First-principles data

Q: What does r2SCAN+rVV10//rev-vdW-DF2 give for MoCl₄ adsorbed on the Mo(321) surface precovered with 12.6 × 10^14 NH/cm² (slab area 1.11 × 10⁻¹⁴ cm² per cell) (remark: the same calculation in rev-vdW-DF2 missed its lab check on clean surfaces; it may split as it lands; an adsorbed state may be short-lived)?
A: The change in E_ads with respect to the pristine surface (positive = less strongly bound) is 1.15 eV.

Task: estimate the RPBE//rev-vdW-DF2 result for atomic O adsorbed on Ru(0001) precovered with 1.3 cod per nm² (1.59 nm² cell, cod: 1,5-cyclooctadiene) (remark: the same calculation in rev-vdW-DF2 missed its lab check on clean surfaces; the clean surface's cell may differ in width).
Answer: change in E_ads with respect to the pristine surface (positive = less strongly bound) 0.09 eV

Task: estimate the optB88-vdW//rev-vdW-DF2 result for HCOO* on Rh(111) with C5H5 preadsorbed at 1.3 nm⁻² (slab area 1.57 × 10⁻¹⁴ cm² per cell) (remark: the same calculation in rev-vdW-DF2 missed its lab check on clean surfaces; the clean surface's cell may differ in width).
Answer: change in E_ads with respect to the pristine surface (positive = less strongly bound) -0.14 eV